## half-Heusler NdPdBi
Boltzmann equation in r2SCAN results
relative coherence contribution to the lattice thermal conductivity at 300 K (r2SCAN): 0.75 %
anisotropy factor κ_lat(max)/κ_lat(min) at T = 300 K from the BTE with the r2SCAN meta-GGA: 1.00
300 K lattice thermal conductivity (LTC) in the lowest-κ direction from r2SCAN Boltzmann transport calculations: 4.74 W/(m K)
mode-averaged phonon linewidth normalized by frequency at 300 K with the r2SCAN meta-GGA: 0.9 %
average lattice thermal conductivity at 300 K from the Boltzmann transport equation with r2SCAN: 4.74 W/(m K)

## Cu2ZnSiTe3S [Cm]
Boltzmann equation in r2SCAN results
relative coherence contribution to the lattice thermal conductivity at 300 K (r2SCAN): 1.17 %
anisotropy factor κ_lat(max)/κ_lat(min) at T = 300 K from the BTE with the r2SCAN meta-GGA: 1.17
300 K lattice thermal conductivity (LTC) in the lowest-κ direction from r2SCAN Boltzmann transport calculations: 5.55 W/(m K)
mode-averaged phonon linewidth normalized by frequency at 300 K with the r2SCAN meta-GGA: 1.7 %
average lattice thermal conductivity at 300 K from the Boltzmann transport equation with r2SCAN: 6.05 W/(m K)

## Li8TiS6 [P63cm]
Boltzmann equation in r2SCAN results
relative coherence contribution to the lattice thermal conductivity at 300 K (r2SCAN): 9.90 %
anisotropy factor κ_lat(max)/κ_lat(min) at T = 300 K from the BTE with the r2SCAN meta-GGA: 1.17
300 K lattice thermal conductivity (LTC) in the lowest-κ direction from r2SCAN Boltzmann transport calculations: 3.33 W/(m K)
mode-averaged phonon linewidth normalized by frequency at 300 K with the r2SCAN meta-GGA: 2.6 %
average lattice thermal conductivity at 300 K from the Boltzmann transport equation with r2SCAN: 3.71 W/(m K)

## AgCdGaTe3 [Cm]
Boltzmann equation in r2SCAN results
relative coherence contribution to the lattice thermal conductivity at 300 K (r2SCAN): 3.45 %
anisotropy factor κ_lat(max)/κ_lat(min) at T = 300 K from the BTE with the r2SCAN meta-GGA: 1.27
300 K lattice thermal conductivity (LTC) in the lowest-κ direction from r2SCAN Boltzmann transport calculations: 1.74 W/(m K)
mode-averaged phonon linewidth normalized by frequency at 300 K with the r2SCAN meta-GGA: 3.3 %
average lattice thermal conductivity at 300 K from the Boltzmann transport equation with r2SCAN: 1.92 W/(m K)

## Ca2AlNbO6 [P21/c]
Boltzmann equation in r2SCAN results
relative coherence contribution to the lattice thermal conductivity at 300 K (r2SCAN): 10.7 %
anisotropy factor κ_lat(max)/κ_lat(min) at T = 300 K from the BTE with the r2SCAN meta-GGA: 1.12
300 K lattice thermal conductivity (LTC) in the lowest-κ direction from r2SCAN Boltzmann transport calculations: 6.33 W/(m K)
mode-averaged phonon linewidth normalized by frequency at 300 K with the r2SCAN meta-GGA: 1.9 %
average lattice thermal conductivity at 300 K from the Boltzmann transport equation with r2SCAN: 6.64 W/(m K)

## SrP3 [C2/m]
Boltzmann equation in r2SCAN results
relative coherence contribution to the lattice thermal conductivity at 300 K (r2SCAN): 5.53 %
anisotropy factor κ_lat(max)/κ_lat(min) at T = 300 K from the BTE with the r2SCAN meta-GGA: 1.39
300 K lattice thermal conductivity (LTC) in the lowest-κ direction from r2SCAN Boltzmann transport calculations: 2.30 W/(m K)
mode-averaged phonon linewidth normalized by frequency at 300 K with the r2SCAN meta-GGA: 1.4 %
average lattice thermal conductivity at 300 K from the Boltzmann transport equation with r2SCAN: 2.76 W/(m K)

## wolframite NiWO4
Boltzmann equation in r2SCAN results
relative coherence contribution to the lattice thermal conductivity at 300 K (r2SCAN): 3.32 %
mode-averaged phonon linewidth normalized by frequency at 300 K with the r2SCAN meta-GGA: 1.7 %

## Lu2WO6 [P42/mnm]
Boltzmann equation in r2SCAN results
relative coherence contribution to the lattice thermal conductivity at 300 K (r2SCAN): 4.05 %
anisotropy factor κ_lat(max)/κ_lat(min) at T = 300 K from the BTE with the r2SCAN meta-GGA: 1.10
300 K lattice thermal conductivity (LTC) in the lowest-κ direction from r2SCAN Boltzmann transport calculations: 10.72 W/(m K)
mode-averaged phonon linewidth normalized by frequency at 300 K with the r2SCAN meta-GGA: 2.0 %
average lattice thermal conductivity at 300 K from the Boltzmann transport equation with r2SCAN: 11.09 W/(m K)

## BaSm2O4 [Pnma]
Boltzmann equation in r2SCAN results
relative coherence contribution to the lattice thermal conductivity at 300 K (r2SCAN): 10.82 %
anisotropy factor κ_lat(max)/κ_lat(min) at T = 300 K from the BTE with the r2SCAN meta-GGA: 2.39
300 K lattice thermal conductivity (LTC) in the lowest-κ direction from r2SCAN Boltzmann transport calculations: 2.61 W/(m K)
mode-averaged phonon linewidth normalized by frequency at 300 K with the r2SCAN meta-GGA: 2.9 %
average lattice thermal conductivity at 300 K from the Boltzmann transport equation with r2SCAN: 3.92 W/(m K)

## MnSe [P63mc]
Boltzmann equation in r2SCAN results
relative coherence contribution to the lattice thermal conductivity at 300 K (r2SCAN): 0.67 %
mode-averaged phonon linewidth normalized by frequency at 300 K with the r2SCAN meta-GGA: 1.6 %

## α-Li3AlH6
Boltzmann equation in r2SCAN results
relative coherence contribution to the lattice thermal conductivity at 300 K (r2SCAN): 9.76 %
anisotropy factor κ_lat(max)/κ_lat(min) at T = 300 K from the BTE with the r2SCAN meta-GGA: 1.00
300 K lattice thermal conductivity (LTC) in the lowest-κ direction from r2SCAN Boltzmann transport calculations: 6.89 W/(m K)
mode-averaged phonon linewidth normalized by frequency at 300 K with the r2SCAN meta-GGA: 5.4 %
average lattice thermal conductivity at 300 K from the Boltzmann transport equation with r2SCAN: 6.90 W/(m K)

## GeSe2 [Fd-3m]
Boltzmann equation in r2SCAN results
relative coherence contribution to the lattice thermal conductivity at 300 K (r2SCAN): 11.38 %
mode-averaged phonon linewidth normalized by frequency at 300 K with the r2SCAN meta-GGA: 4.0 %

## monoclinic perovskite BiScO3
Boltzmann equation in r2SCAN results
relative coherence contribution to the lattice thermal conductivity at 300 K (r2SCAN): 19.07 %
anisotropy factor κ_lat(max)/κ_lat(min) at T = 300 K from the BTE with the r2SCAN meta-GGA: 1.33
300 K lattice thermal conductivity (LTC) in the lowest-κ direction from r2SCAN Boltzmann transport calculations: 2.26 W/(m K)
mode-averaged phonon linewidth normalized by frequency at 300 K with the r2SCAN meta-GGA: 3.0 %
average lattice thermal conductivity at 300 K from the Boltzmann transport equation with r2SCAN: 2.53 W/(m K)

## La2HfO5 [Pnma]
Boltzmann equation in r2SCAN results
relative coherence contribution to the lattice thermal conductivity at 300 K (r2SCAN): 7.80 %
anisotropy factor κ_lat(max)/κ_lat(min) at T = 300 K from the BTE with the r2SCAN meta-GGA: 2.32
300 K lattice thermal conductivity (LTC) in the lowest-κ direction from r2SCAN Boltzmann transport calculations: 3.74 W/(m K)
mode-averaged phonon linewidth normalized by frequency at 300 K with the r2SCAN meta-GGA: 2.4 %
average lattice thermal conductivity at 300 K from the Boltzmann transport equation with r2SCAN: 5.40 W/(m K)

## Gd5Ru2O12 [C2/m]
Boltzmann equation in r2SCAN results
relative coherence contribution to the lattice thermal conductivity at 300 K (r2SCAN): 3.98 %
mode-averaged phonon linewidth normalized by frequency at 300 K with the r2SCAN meta-GGA: 1.3 %

## rock-salt MgSe
Boltzmann equation in r2SCAN results
relative coherence contribution to the lattice thermal conductivity at 300 K (r2SCAN): 1.02 %
anisotropy factor κ_lat(max)/κ_lat(min) at T = 300 K from the BTE with the r2SCAN meta-GGA: 1.00
300 K lattice thermal conductivity (LTC) in the lowest-κ direction from r2SCAN Boltzmann transport calculations: 10.68 W/(m K)
mode-averaged phonon linewidth normalized by frequency at 300 K with the r2SCAN meta-GGA: 3.2 %
average lattice thermal conductivity at 300 K from the Boltzmann transport equation with r2SCAN: 10.68 W/(m K)